Calculated properties

## (101) CuAl2-type NiTa2 surface (I4/mcm), top layer Ta, then Ni
DFT-r2SCAN results
outward displacement of the outermost Ta atoms relative to the slab centre: -0.20 Å